Calculated properties

According to r2SCAN+rVV10, a Si atom (in a molecule with no bond to the surface; bonded to 2 H and 2 N) of intact adsorbed SiH2(NHtBu)2 on amorphous SiO2 with a surface OH density of 4.1 nm⁻² (at a coverage of 0.69/nm²) (remark: one small patch, and a learned potential made the glass; the surface is metastable, as it has a lower form) has an interatomic distance between bonded Si and H atoms of 1.49 Å, a shortest Si–N bond of 1.71 Å, a longest Si–N bond length of 1.74 Å and a height relative to the topmost heavy atom of the surface before adsorption of -0.1 Å.
At the r2SCAN+rVV10 level, a surface Si atom (bonded to H and 3 Si; level with the surface's top heavy atom; one of 8 alike) of Si(100)-(2×1) with the dangling bond of every dimer atom saturated by one H shows an interatomic distance between bonded Si and H atoms of 1.49 Å, a Si-Si bond length (min) of 2.36 Å and a longest Si-Si bond distance of 2.41 Å.
At the r2SCAN+rVV10 level, a Si atom (in SiH; bonded to H, and to 2 Ru of the surface) of reacted SiH3Cl (split into SiH (on Ru), 2 × H (on Ru) and Cl (on Al and Ru)) on bare RuAl (110) substrate (at a coverage of 1.00/nm²) (remark: other products may be lower) shows an interatomic distance between bonded Si and H atoms of 1.49 Å, a bond length between adsorbate Si and surface Ru of 2.27 Å and a height relative to the topmost heavy atom of the surface before adsorption of 1.8 Å.